Calculated properties

When Pt$_2$HfSi$_2$ (I4/mmm) is calculated with PET-OMat-S (machine-learned potential) (remark: without LO-TO splitting), the highest optical phonon frequency at Γ is 551 cm-1.